hybrid DFT (HSE06) run on tetragonal copper manganese arsenide finished: computed energy band gap = 0.00 eV
hybrid DFT (HSE06) run on C7H8N2O3S [P-1] finished: computed energy band gap = 4.52 eV
hybrid DFT (HSE06) run on thallium calcium bromide (TlCaBr3) [Cmcm] finished: computed energy band gap = 4.52 eV
hybrid DFT (HSE06) run on AlY9Si3S21 [R3] finished: computed energy band gap = 3.13 eV
hybrid DFT (HSE06) run on Ag2CuPdCl6 [P1] finished: computed energy band gap = 1.82 eV
hybrid DFT (HSE06) run on SnVSbO6 [P42nm] finished: computed energy band gap = 2.49 eV
DFT (r2SCAN) run on Hf3NbIn2 [Cmmm] finished: computed energy band gap = 0.00 eV
hybrid DFT (HSE06) run on åkermanite-type CoSr2Si2O7 finished: computed energy band gap = 4.52 eV
hybrid DFT (HSE06) run on TaCrPtO6 [P4_2nm] finished: computed energy band gap = 2.56 eV
hybrid DFT (HSE06) run on C18H20Cl6N2Si2 [P-1] finished: computed energy band gap = 4.12 eV
hybrid DFT (HSE06) run on TaCuS2 [P6_3/mmc] finished: computed energy band gap = 0.32 eV
hybrid DFT (HSE06) run on RbMnRhAs2 [I-4m2] finished: computed energy band gap = 0.00 eV
hybrid DFT (HSE06) run on RuFe2MgC [P4/mmm] finished: computed energy band gap = 0.00 eV
DFT (r2SCAN) run on NbTa2P [Cmcm] finished: computed energy band gap = 0.00 eV
hybrid DFT (HSE06) run on C16H40As2N2Se6 [P-1] finished: computed energy band gap = 3.01 eV
r2SCAN+rVV10 run on C15H24Cl2FeN24O8 [R3] finished: computed energy band gap = 2.71 eV
hybrid DFT (HSE06) run on PuAgKBr5 [C2/c] finished: computed energy band gap = 3.19 eV
DFT (r2SCAN) run on PtPdFe6 [Cmmm] finished: computed energy band gap = 0.00 eV
hybrid DFT (HSE06) run on CaNiRuO6 [C2] finished: computed energy band gap = 1.24 eV
hybrid DFT (HSE06) run on C18H20N2O4S2 [P-1] finished: computed energy band gap = 3.94 eV
hybrid DFT (HSE06) run on NpAcO5 [Immm] finished: computed energy band gap = 3.03 eV
hybrid DFT (HSE06) run on Sr3Er2UAs6 [C2/m] (remark: 4f levels left out) finished: computed energy band gap = 1.33 eV
DFT (r2SCAN) run on Al4MgS7 [Pmn2_1] finished: computed energy band gap = 3.58 eV
hybrid DFT (HSE06) run on Ga2SrSiO6 [C2/c] finished: computed energy band gap = 4.83 eV